Simulation summary

| formula | case | functional | remark | result |
|---|---|---|---|---|
| bare (110) surface of rutile SnO2 | ligand transfer O* + CCl4 → O-CCl3* + Cl*, which hands Cl to a top Sn atom (originally bonded to 5 O), simulation cell with a 1.29 nm² cross-section parallel to the surface | RPBE//r2SCAN+rVV10 | not checked against measurements; other bonds change too; sensitive to the slab's thickness | reaction energy (from the separated reactants to the product) -1.82 eV |
| CH3Cl* → CH3* + Cl* step on ruthenium/silicon-terminated CsCl-type RuSi(110) | - | RPBE//rev-vdW-DF2 | not checked against measurements | reaction energy (each species adsorbed separately) -0.35 eV |
| Ta(CH3O)* ⟶ Ta* + CH3O* dissociation on the Si-terminated (10-12) facet of TaSi2 | - | rev-vdW-DF2 | this method puts whole depositions too far uphill | reaction energy (each species adsorbed separately) 1.05 eV |
| the reaction SiCl3CH3* → CH3* + SiCl3* on Si-terminated tetragonal MoSi2(112) | - | optB88-vdW//rev-vdW-DF2 | not checked against measurements | reaction energy (each species adsorbed separately) -1.08 eV |